Computed values

With r2SCAN+rVV10, we obtain for the band of the rock of CH3 bonded to C (mixed with the wag of CH2 bonded to C and Si; C-C stretch of CH2 bonded to C and Si; the higher in wavenumber of 2 such; one mode per cell) at the reacting site after the step O-H* + Si(nPr)Cl3 → O-Si(nPr)Cl2* + HCl on α-cristobalite SiO2(101) with 4.9 single silanols per nm² (1.6 nm² cell) (remark: such values missed their lab check in r2SCAN+rVV10; the product may have lower forms) a ν̃_harm of 1077 cm^-1.
Calculations on Ge on Si's site next to N on Si's site in diamond cubic Si in Fd-3m (charge +1, C3v symmetry, local vibrational mode: the only one, 2-fold degenerate) with DFT (r2SCAN) (remark: may depend on the cell's size and k-points) yield a ν$_{harm}$ of 525 cm^-1 and a harmonic vibrational frequency ω calculated with the smaller number of displacements used for comparing DFT functionals of 527 cm^-1.